DFT results

formula; functional; O2 dissociation barrier [eV]; O2 dissociative adsorption energy [eV]; work function before O2 arrives [eV]
O₂ interacting with the Ti(0001) slab carrying 1/4 ML of chemisorbed oxygen; BEEF-vdW (VASP); 0.00; -10.65; 4.47
O2 on a monolayer of Mo on W(110), with oxygen at 1/4 ML; the mean of r²SCAN and BEEF-vdW; 0.00; -7.62; 4.75
O2 on a monolayer of Pd on Pt(111), bare; the mean of r²SCAN and BEEF-vdW; 0.00; -2.24; 5.22